According to r²SCAN molecular dynamics, the recoil ejection of HfF from the surface of initially bare monoclinic HfO2(-111), then modified (O replaced by 2 F: 5.3 per nm²) (kick along the outward normal to the group HfF as a whole, which has 3 Hf-O and 4 Hf-F bonds to the surface and whose Hf lies 1.86 Å below the highest atom, 1.31 nm² cell at 0 K, one trajectory after a recoil of 20.54 eV) (remark: may be off, as the trajectory didn't conserve energy well) has a normal component of the HfF kinetic energy after 113.55 fs of 3.54 eV, a normal component of the HfF kinetic energy after 142.77 fs of 2.99 eV, a normal component of the HfF kinetic energy after 171.8 fs of 3.55 eV, a normal component of the HfF kinetic energy after 198.38 fs of 2.30 eV and a normal component of the HfF kinetic energy after 234.59 fs of 2.22 eV.